| Crystal | Space group | Case | Theory | Remark | Directional harmonic mean hole mass ⟨1/m_h*⟩⁻¹ [m_e] |
|---|---|---|---|---|---|
| orthorhombic C6H11NO2 | Pna21, #33 | under 6 GPa pressure | r²SCAN+D3(BJ) | doubtful | 1.634 |
| monoclinic Y2SnTe4 | Cm, #8 | - | GLLB-SC | - | 0.768 |
| orthorhombic BaCaHf2O6 | Amm2, #38 | - | r2SCAN meta-GGA | doubtful | 1.679 |
| K3SeO4F | P-43m | on the lattice of K3TeO4F | DFT (PBEsol) | doubtful | 5.817 |
| monoclinic Au2Al2SeS3 | C2, #5 | - | PBEsol+D3 | - | 0.721 |
| Ca2ZrPdO6 | Fm-3m | - | DFT-LDA | - | 1.784 |
| orthorhombic Al4Se4TeS | Pmm2, #25 | - | mBJ | - | 1.886 |
| cubic PbSrBiSbO6 | F-43m, #216 | - | MS-PBEl | - | 0.616 |
| triclinic C2H8ClN5O | P-1, #2 | - | HSE06+D3(BJ) | doubtful | 4.076 |
| SiN2 | Pa-3 | +2.4% uniaxial strain along [001] | GFN1-xTB (tight binding) | doubtful | 1.202 |
| rhombohedral CsLaS2 | R-3m, #166 | (11-20) biaxial strain, ε = +1.6% | LDA (VWN) | - | 0.814 |
| trigonal BaMnZnF6 | P312, #149 | - | DFT (PBEsol) | doubtful | 8.832 |
| C4H10N12O8 | C2/c | at 3 GPa | PBEsol+D3(BJ) | doubtful: the k-points may have missed a band edge, or a crossing of bands | 2.132 |
| Mg2MoO5 | Cmcm | at 15 GPa | DFT (PBEsol) | - | 1.509 |
| orthorhombic Au2GeSe3 | Cmc21, #36 | - | DFT-LDA | - | 0.821 |
| orthorhombic InGa4P2As3 | Imm2, #44 | - | r2SCAN meta-GGA | - | 0.328 |